Simulation summary

formula; case; theory; remark; result
Ru(0001) with 1.0×10¹⁴ Cl/cm² on its terrace; etch step *RuCl2 + *Cl → RuCl3(g) (the Ru is an adatom, and takes Cl from the terrace), 1.01 nm² surface cell; RPBE//r2SCAN+rVV10; "not checked against measurements; the open-shell product is less sure"; "E_rxn to the isolated products 4.11 eV; desorption energy of the gas-phase product from its most stable adsorbed configuration found 3.25 eV"
the reaction HCOOH* → COOH* + H* on Mo(110) precovered with 5.3 Cl per nm²; 1.12 nm² cell; rev-vdW-DF2; "not checked against measurements; the layer rearranges into a higher form than its reference, and a lower one may exist"; reaction energy for separately adsorbed reactants and products -0.56 eV
methylated amorphous SiO2 (a model of SiOCH), with 2.8 Si-CH3 and 1.4 OH per nm², carrying the product of O-H* + Ru(cymene)(chd) → O-Ru(cymene)(chd·H)*; reaction Ru(cymene)(chd·H)* + H2 → RuH(cymene)(chd·H)* + H* (with that H on an atom that held the fragment), 1.45 nm² supercell; rev-vdW-DF2//r2SCAN+rVV10; "not checked against measurements; a product has no bond to the surface, and might desorb; one patch of a glass that a learned potential made; other bonds change too; the slab may have a lower form"; final-state energy with products adsorbed, relative to reactants at infinite separation -0.59 eV